DFT results

[r2SCAN+SOC] tetragonal intermetallic Zr3AgZn2 (P4/mmm), neutral Ag antisite on the Zr site (13-fold site), 24-atom simulation cell: N(E) within ~0.4 eV of EF = 0.714 states/eV per atom
[vdW-DF] LaBiPbSnO6 (R3): hole effective mass (harmonic mean over directions) = 2.103 m_0
[DFT-r2SCAN] tetragonal intermetallic LaScZn2 (P4/mmm): a-axis lattice constant = 3.494 angstrom, c = 7.248 angstrom
[r2SCAN+SOC] monoclinic Ga3Al2P5 (gallium aluminum phosphide) (C2), substitutional Sn impurity at the P site (site 3 of 3), 1 of 15 replaced: substitution energy E_sub = 2.83 eV